Calculated properties

harmonic transition-state theory on RPBE//rev-vdW-DF2 gives the reaction AlF* → Al* + F* on Mo(321) a log10(k_1/s⁻¹), forward step, T = 200 °C of 5.7, a log10(k_1/s⁻¹), forward step, T = 300 °C of 6.8, a log10(k_1/s⁻¹), forward step, T = 400 °C of 7.6, a log10(k_rev/s⁻¹) at 300 °C, per site at unit coverages of 6.9 and a log10 of the reactive sticking probability at 300 °C of 0.0.
harmonic transition-state theory on optB88-vdW//rev-vdW-DF2 predicts that SiF₃CH₃(ads) → CH₃(ads) + SiF₃(ads) on W(110) (remark: the same calculation in rev-vdW-DF2 missed its lab check on barriers; DFT didn't follow the whole path) has a log10(k_1/s⁻¹), forward step, T = 200 °C of 4.1, a log10(k_1/s⁻¹), forward step, T = 300 °C of 5.3, a log10(k_1/s⁻¹), forward step, T = 400 °C of 6.0, a log10(k_rev/s⁻¹) at 300 °C, per site at unit coverages of -1.8 and a log10 of the reactive sticking probability at 300 °C of -7.0.
harmonic transition-state theory on RPBE//rev-vdW-DF2 predicts that Ir(CH₂CHCH₂)(CH₂CHCH)(ads) → Ir(CH₂CHCH₂)(ads) + CH₂CHCH(ads) on Ir(111) has a log10(k_1/s⁻¹), forward step, T = 200 °C of 10.5, a log10(k_1/s⁻¹), forward step, T = 300 °C of 11.1, a log10(k_1/s⁻¹), forward step, T = 400 °C of 11.5 and a log10(k_rev/s⁻¹) at 300 °C, per site at unit coverages of 8.3.
harmonic transition-state theory on rev-vdW-DF2 predicts that the reaction NiCl2* → NiCl* + Cl* on Ni/Si-terminated NiSi(111) (remark: this method missed its lab check on barriers; it probably has a faster way to split) has a log10(k_1/s⁻¹), forward step, T = 200 °C of 10.4, a log10(k_1/s⁻¹), forward step, T = 300 °C of 10.8, a log10(k_1/s⁻¹), forward step, T = 400 °C of 11.1, a log10(k_rev/s⁻¹) at 300 °C, per site at unit coverages of 4.3 and a log10 of the reactive sticking probability at 300 °C of 0.0.
harmonic transition-state theory on rev-vdW-DF2 gives *CHCHCHCHCH → *CHCHCCHCH + *H on NiSi₂(111) (Si-terminated) (remark: this method missed its lab check on barriers) a log10(k_1/s⁻¹), forward step, T = 200 °C of 3.8, a log10(k_1/s⁻¹), forward step, T = 300 °C of 5.4, a log10(k_1/s⁻¹), forward step, T = 400 °C of 6.6 and a log10(k_rev/s⁻¹) at 300 °C, per site at unit coverages of 3.0.
harmonic transition-state theory on RPBE//rev-vdW-DF2 predicts that CH₃NH₂* → CH₃NH* + H* on Si-terminated HfSi(210) (b < c < a) has a log10(k_1/s⁻¹), forward step, T = 200 °C of 1.7, a log10(k_1/s⁻¹), forward step, T = 300 °C of 3.6, a log10(k_1/s⁻¹), forward step, T = 400 °C of 5.0, a log10(k_rev/s⁻¹) at 300 °C, per site at unit coverages of 8.4 and a log10 of the reactive sticking probability at 300 °C of -5.5.
harmonic transition-state theory on RPBE//rev-vdW-DF2 predicts that the reaction CH3C(C)OH* → CH3C(C)O* + H* on Rh(111) has a log10(k_1/s⁻¹), forward step, T = 200 °C of 9.7, a log10(k_1/s⁻¹), forward step, T = 300 °C of 10.4, a log10(k_1/s⁻¹), forward step, T = 400 °C of 10.9 and a log10(k_rev/s⁻¹) at 300 °C, per site at unit coverages of 11.6.
harmonic transition-state theory on rev-vdW-DF2 predicts that cyclo[CH(SiI)CHCHCHCH]* → cyclo[CH(Si)CHCHCHCH]* + I* on the Si-terminated (101̄2) surface of TaSi₂ (remark: this method missed its lab check on barriers; the barrier may be too low, as DFT didn't follow the whole path) has a log10(k_1/s⁻¹), forward step, T = 200 °C of 11.1, a log10(k_1/s⁻¹), forward step, T = 300 °C of 11.3 and a log10(k_1/s⁻¹), forward step, T = 400 °C of 11.5.